crystal  space group  case  measured  theory  result
tetragonal AgGaS2  -  I-42d starting geometry  a = 5.757, c = 10.304 Å (chalcopyrite), density = 4.702 g/cm³ (298 K)  DFT-PBEsol  lattice parameter a 5.650 Å; unit-cell parameter c 10.49 Å; theoretical density 4.795 g/cm^3; mean NN distance 2.341 Å; shortest interatomic distance involving Ag 2.500 Å
NaLiNb2O6  R3  -1.6% uniaxial strain along [0001]  -  DFT-r2SCAN  lattice parameter a 5.351 Å; unit-cell parameter c 13.64 Å; theoretical density 4.591 g/cm^3; mean NN distance 1.952 Å; shortest Na–X distance (X in the first shell) 2.275 Å; distance from Na to its farthest first-shell neighbor 2.477 Å
Hg1 Se2 Sn1  -  freestanding sheet  -  DFT-r2SCAN  lattice parameter a 3.960 Å; lattice parameter b 11.22 Å; mean NN distance 2.612 Å; distance between the outermost atomic planes 3.485 Å
As2 In4 N1 P1  No. 8  -  -  DFT-PBEsol  lattice parameter a 15.00 Å; lattice parameter b 4.069 Å; unit-cell parameter c 7.045 Å; theoretical density 5.693 g/cm^3; mean NN distance 2.384 Å; lattice angle β of the conventional cell 117.4 degrees
Hf1 O2  No. 137  +1.5% uniaxial strain parallel to [001]  unstrained Hf1 O2 (phase not stated): density = 10.01 g/cm³  DFT-PBEsol  lattice parameter a 3.547 Å; unit-cell parameter c 5.208 Å; theoretical density 10.67 g/cm^3; mean NN distance 2.051 Å; shortest Hf–X distance (X in the first shell) 2.051 Å; distance from Hf to its farthest first-shell neighbor 2.051 Å
Ga2AlN3  P3m1  -  -  DFT-PBE  lattice parameter a 3.188 Å; unit-cell parameter c 15.52 Å; theoretical density 5.067 g/cm^3; mean NN distance 1.936 Å
K2 Se1  No. 194  pressure: 0.5 GPa  K2 Se1 (Fm-3m) at ambient pressure: density = 2.29 g/cm³  DFT-PBE  lattice parameter a 5.478 Å; unit-cell parameter c 7.375 Å; theoretical density 2.723 g/cm^3; mean NN distance 3.329 Å; first-shell ⟨d⟩ at the K site 3.576 Å
anti-CdI2-type Ta2C  -  (0001) in-plane biaxial strain of -2%  unstrained Ta2C (P-3m1): density = 15.1 g/cm³ (298 K); unstrained Ta2C (hcp, P-3m1): a = 3.105, c = 4.944 Å  DFT-PBEsol  lattice parameter a 3.036 Å; unit-cell parameter c 4.983 Å; theoretical density 15.61 g/cm^3; mean NN distance 2.163 Å; shortest Ta–X distance (X in the first shell) 2.163 Å; distance from Ta to its farthest first-shell neighbor 2.163 Å